DFT results

Ti2Rh2Co2ZnAl (Imma) | PBEsol | average volume per atom 12.8 A^3/atom
zinc cobalt chromium oxide (ZnCo2Cr2O8) (P21) | PBE+U | average volume per atom 11.3 A^3/atom
lanthanum iron germanide (LaFe2Ge) (P63/mmc) | HSE06 (remark: doubtful: the cell isn't fully relaxed) | average volume per atom 21.0 A^3/atom
Ba-Pt compound Ba4Pt (Pm-3m) | HSE06 | average volume per atom 52.8 A^3/atom